Formula	Symmetry	Functional	Result
CsK2TlBr4	P2/m	r2SCAN+rVV10	formation energy -1.7 eV/atom
BiCrGeO6	P42nm	HSE06	sizes of the largest moments within atomic spheres (Cr) 2.44 μB
AmCm3(PO4)4	Cm	r2SCAN	energy above hull 14 meV/atom; cohesive energy 6.13 eV/atom; density 7.27 g/cm³; net moment 0.00 μB per formula unit; formation energy with spin-orbit coupling -3.097 eV/atom
Y3Au2In2	Cmmm	r2SCAN	states at the Fermi level 0.56 per eV per atom
Sr2CrNpS6	P21/c	r2SCAN	formation energy -1.8 eV/atom
K2MgSnPo4	I-42m	r2SCAN shifted to the HSE06 gap + spin-orbit coupling	refractive index at long wavelengths 2.98; electronic permittivity 8.85; refractive index at 589 nm 2.64; birefringence at long wavelengths 0.422; birefringence at 589 nm 0.124; onset of direct absorption at 1 per μm 1.32 eV
Na3Lu(CO3)3	Ama2	r2SCAN	electron mass (along b) 0.72 m_e; electron mass (along c) 0.75 m_e; electron mass (along a) 0.91 m_e
Fe2PaWO8	I-4m2	r2SCAN+U	field gradient Vzz (W) 19.5 ×10²¹ V/m²; field gradient's asymmetry (W) 0.04
TiCoRhGe	F-43m	r2SCAN	mean Bader charge (Ti) 1.42 e; mean Bader charge (Co) -0.15 e; mean Bader charge (Rh) -1.11 e; mean Bader charge (Ge) -0.17 e
BaRh2Cu	R3m	r2SCAN	bulk modulus 79 GPa
La2PtCuGe4	Amm2	r2SCAN	electrons per atom (filled shells, La 5d) 2.1; band centre from the Fermi level (filled shells, La 5d) -2.72 eV; electrons per atom (filled shells, La 4f) 0.2; band centre from the Fermi level (filled shells, La 4f) -1.81 eV; electrons per atom (filled shells, Pt 5d) 8.9; band centre from the Fermi level (filled shells, Pt 5d) -4.20 eV
fresnoite-type Ba2VSi2O8	-	r2SCAN+U	electrons per atom (filled shells, Ba 5p) 5.9; band centre from the valence band top (filled shells, Ba 5p) -11.80 eV; electrons per atom (filled shells, V 3d) 3.0; band centre from the valence band top (filled shells, V 3d) -3.57 eV; electrons per atom (filled shells, Si 3p) 0.9; band centre from the valence band top (filled shells, Si 3p) -5.45 eV
Rb3AlS3	C2/m	r2SCAN+rVV10	mean electron effective mass 0.38 m_e
Ta2FeB2	P4/mbm	r2SCAN	formation energy -0.7 eV/atom
Zr2TaPt	P4/mmm	r2SCAN	permittivity at 633 nm (ε1) -9.3; permittivity at 633 nm (ε2) 24
MgMn6Sn6	P6/mmm	r2SCAN	bulk modulus 63 GPa